DFT results

double perovskite YBa2SbO6, substitutional La impurity at the Ba site
functional: r²SCAN with HSE06 band edges
emission linewidth at 300 K for hole capture by the -1 charge state: 0.73 eV

2H-molybdenum disulphide, substitutional Ba impurity at the Mo site
functional: r²SCAN+rVV10 with HSE06 band edges
remark: further charges may be stable
free-to-bound emission linewidth at 300 K (electron capture in charge state 0): 0.18 eV

monoclinic Cd3Se2S (Cc), S-on-Cd antisite, 4a site at (0.02, 0.42, 0.01)
functional: r²SCAN+rVV10 with HSE06 band edges
free-to-bound emission linewidth at 300 K (electron capture in charge state +1): 0.40 eV

monoclinic Na2K4Si6O15 (C2/c), O vacancy, 8f site, fractional coordinates 0.14, 0.11, 0.62
functional: r²SCAN with HSE06 band edges
remark: further charges may be stable
free-to-bound emission linewidth at 300 K (electron capture in charge state +1): 0.84 eV

KBi4F13 (I-4), Mg on Bi's site
functional: r²SCAN with HSE06 band edges
remark: further charges may be stable
free-to-bound emission linewidth at 300 K (electron capture in charge state 0): 0.99 eV

ceria (cerium dioxide) (Fm-3m), interstitial Cr atom
functional: DD-RSH-CAM
free-to-bound emission linewidth at 300 K (electron capture in charge state +4): 0.76 eV

RbPt2S3 (R-3m), F on S's site
functional: r²SCAN with HSE06 band edges
free-to-bound emission linewidth at 300 K (electron capture in charge state +1): 0.38 eV

SrCaMg2F8 (I-4), F vacancy, site 8g at 0.18 0.75 0.83
functional: r²SCAN with HSE06 band edges
remark: From another starting structure this defect rearranged the whole cell, so a lower form exists, its energies are upper limits, and its levels may be wrong
emission linewidth at 300 K for hole capture by the 0 charge state: 0.93 eV

orthorhombic CdMgTe2 (Pmn21), native Te interstitial
functional: r²SCAN+rVV10 with HSE06 band edges
remark: further charges may be stable
free-to-bound emission linewidth at 300 K (electron capture in charge state +1): 0.27 eV

monoclinic lithium orthoborate (P21/c), substitutional Cl impurity at the O site, Wyckoff position 4e at (0.14, 0.17, 0.72)
functional: r²SCAN with HSE06 band edges
emission linewidth at 300 K for hole capture by the -1 charge state: 1.07 eV

orthorhombic ScAsS3 (Pnma), As-on-S antisite, Wyckoff 4c, x = 0.3, y = 0.25, z = 0.21
functional: r²SCAN+rVV10 with HSE06 band edges
emission linewidth at 300 K for hole capture by the -1 charge state: 0.32 eV

B-tantala (C2/c), interstitial Ru atom
functional: hybrid DFT (HSE06)
remark: further charges may be stable
free-to-bound emission linewidth at 300 K (electron capture in charge state +3): 0.61 eV

orthorhombic silicon disulfide, S vacancy
functional: r²SCAN+rVV10 with HSE06 band edges
remark: further charges may be stable
emission linewidth at 300 K for hole capture by the -1 charge state: 0.49 eV

C-type scandia, substitutional Mg impurity at the Sc site, 24d: 0.29, 0, 0.25
functional: r²SCAN with HSE06 band edges
free-to-bound emission linewidth at 300 K (electron capture in charge state 0): 0.67 eV

SrGaAlS4 (P4/nbm), Fe on Ga's site
functional: r²SCAN with HSE06 band edges
emission linewidth at 300 K for hole capture by the -1 charge state: 0.39 eV

diamond cubic Si (Fd-3m), interstitial As
functional: r²SCAN with HSE06 band edges
free-to-bound emission linewidth at 300 K (electron capture in charge state +1): 0.23 eV